Computed values

Compound; Symmetry; Case; Method; Remark; Smallest-magnitude principal value of the ¹⁷O hyperfine tensor [MHz]; ¹⁷O principal hyperfine coupling constant (middle by magnitude) [MHz]; ¹⁷O principal hyperfine coupling constant (largest in magnitude) [MHz]; Core-polarisation term of the isotropic ¹⁷O HFCC [MHz]
monoclinic HfO2; -; complex formed by a Zr-on-Hf substitution and a La-on-Hf substitution, charge 0, spin 1/2, about C1 symmetry, nucleus: O with 2 Hf at 2.04 to 2.10 Å, 1 O at 2.09 Å and 1 La at 2.36 Å, with the most spin; HSE06; -; 23.9; 25.4; -219; 69.7
monoclinic ZrO2; P21/c; Cr on Zr's site, charge +1, spin 1/2, about C1 symmetry, nucleus: O with 1 Cr at 2.04 Å and 3 Zr at 2.19 to 2.34 Å, 2.04 Å from the atom with the most spin; HSE06; -; 1.13; -7.04; 9.66; -1.37
ordered Hf0.5Zr0.5O2; Pc; W-on-Hf substitution, polar orthorhombic phase, Hf and Zr in alternate (001) planes, charge -2, spin 1, about C1 symmetry, nucleus: O with 2 Zr at 2.12 to 2.24 Å, 1 W at 2.18 Å and 1 Hf at 2.24 Å, 2.18 Å from the atom with the most spin; HSE06; this charge is never the stable one; 0.47; -4.93; -7.90; 1.91
theta-Al2O3; C2/m; complex formed by a Hf-on-Al substitution and a Ga-on-Al substitution, charge 0, spin 1/2, on the Al site with 4 O at a mean 1.77 Å and the Al site with 6 O at a mean 1.93 Å, about C1 symmetry, nucleus: O with 2 Al at 1.76 to 1.80 Å and 1 Ga at 1.87 Å, 3.24 Å from the atom with the most spin; HSE06; this charge is never the stable one; -129; -129; -177; 10.5